Calculated properties

* Sn4GeTe5 in I4: hybrid DFT (HSE06) calculated VBM–CBM gap 0.70 eV
* rutile VO2, Co-for-vanadium substitution, 12.5% Co: DFT (r2SCAN) DOS within ~0.4 eV of E_F 0.410 states/eV per atom, spin polarization around the Fermi energy 93.09 %, net spin magnetization integrated over the cell 5.999 Bohr magnetons, largest single-site spin moment (m_max) 0.995 Bohr magnetons
* MgIr2In in Fm-3m, (110) surface, 6.7 Å film: DFT (PBEsol) surface energy γ 1.87 J/m²
* Y6IrRhO14 in C2: DFT (PBEsol) V/N 12.7 Å3/atom
* Na3SmBr6 in R-3, (11-20)-oriented surface, 3.7 Å film: hybrid DFT (HSE06) magnetic moment 0.50 μB per atom
* chalcopyrite BeGeN2, (110)-oriented surface, 7.4 Å film: hybrid DFT (HSE06) electron affinity (EA) 3.49 eV
* Ni8Cu2Au in C2/m: DFT (r2SCAN) DOS within ~0.4 eV of E_F 1.066 states/eV per atom, spin polarization around the Fermi energy -69.48 %, largest single-site spin moment (m_max) 0.735 Bohr magnetons
* MgCd2HgTe4 in Pm, Cu-for-Mg substitution, 1 in 4: DFT (PBEsol) (remark: doubtful) ΔE_sub 2.02 eV
* Cu2HgSiS3Se in Cm, (010) surface, 3.9 Å film: DFT (r2SCAN) surface energy γ 0.43 J/m²
* TaCu5, (101)-oriented film, about 10 Å thick ({301} on the underlying tetragonal axes), with Ag for the outermost Cu: DFT (PBEsol) DOS within ~0.2 eV of E_F 0.446 states/eV per atom
* ZrCoSi in P4/nmm, (100)-oriented surface, 9.3 Å film: r2SCAN+rVV10 surface energy γ 2.69 J/m²
* Ru4FeIr4 in I4/mmm, (110)-oriented surface, 11.3 Å film: r2SCAN+rVV10 (remark: doubtful: it includes the strain energy of another functional's geometry) surface energy γ 3.71 J/m²
* Ti2V2C3N in R-3m: hybrid DFT (HSE06) DOS within ~0.4 eV of E_F 0.345 states/eV per atom
* NbNiAl2 in P4/mmm, Si-for-Al substitution, 1 in 16: r2SCAN+rVV10 DOS within ~0.4 eV of E_F 0.376 states/eV per atom
* Sr2V2O7 in C2/m, (110)-oriented surface, 11.8 Å film: CHGNet 0.3.0 (machine-learned potential) surface energy γ 0.42 J/m²
* 1T-HfTe2 in P-3m1, Mg substituting for Hf, 1 in 9: rVV10 DOS within ~0.4 eV of E_F 0.316 states/eV per atom